Compound  Space group  Case  Method  Remark  Result
silver(I) dicyanamide  #62  +3% biaxial strain in the (001) plane, other dimensions held  PBEsol  -  energy relative to the unstrained cell 0.747 meV/atom; mean in-plane stress, positive in tension 0.453 GPa
Mg2Cd3ZnO6  P2/m  -1% uniaxial strain along [010]  PBEsol  -  energy relative to the unstrained cell 0.661 meV/atom; uniaxial stress, positive in tension -1.670 GPa
B4N2PSb  #8  -1% biaxial strain in the (100) plane  r²SCAN+rVV10  doubtful  energy relative to the unstrained cell 2.944 meV/atom
hexagonal La2O3  P-3m1  +5.4% shear strain between [11-20] and [1-100]  WC  -  energy relative to the unstrained cell 6.858 meV/atom; shear stress 2.529 GPa
RhTeCl  #12  +2.4% shear strain between [001] and [010]  SevenNet-l3i5+D3(BJ) (machine-learned potential)  -  energy relative to the unstrained cell 1.201 meV/atom; shear stress 0.713 GPa
scandium thiophosphate  #2  -2.25% biaxial strain in the (001) plane, other dimensions held  rev-vdW-DF2  -  energy relative to the unstrained cell 7.069 meV/atom; mean in-plane stress, positive in tension -2.301 GPa
infinite-layer SrCuO2  -  -0.75% uniaxial strain along [001]  CHGNet 0.3.0 (machine-learned potential)  -  energy relative to the unstrained cell 0.288 meV/atom; uniaxial stress, positive in tension -0.877 GPa
C7H13ClN2O5  #14  +2.4% shear strain between [001] and [010]  rVV10  -  energy relative to the unstrained cell 0.082 meV/atom; shear stress 0.077 GPa